Formula; Space group; System; Method; Result
Co8N; Fm-3m; double counting: fixed, bands: pbesol, kelvin: 600; PBEsol+DMFT at 600 K with a fixed double counting; minimum of the magnetic-ion character at the VBM and at the CBM (DMFT, 0 if gapless or if the gap is set by a wide band) 0.00 %
B₄Co₅Mg₂; Pbam; double counting: fixed, bands: r2scan, kelvin: 600; r2SCAN+DMFT at 600 K with a fixed double counting; "minimum of the magnetic-ion character at the VBM and at the CBM (DMFT, 0 if gapless or if the gap is set by a wide band) 0.00 %; mean long-time local moment on cobalt in dynamical mean-field theory 0.21 Bohr magnetons"
Mn5Ga; Cmmm; -; r2SCAN+DMFT at 600 K with a fixed double counting; "minimum of the magnetic-ion character at the VBM and at the CBM (DMFT, 0 if gapless or if the gap is set by a wide band) 0.00 %; mean long-time local moment on manganese in dynamical mean-field theory 3.15 Bohr magnetons"
A15 GeMo₃; -; -; r2SCAN+DMFT at 600 K with a fixed double counting; minimum of the magnetic-ion character at the VBM and at the CBM (DMFT, 0 if gapless or if the gap is set by a wide band) 0.00 %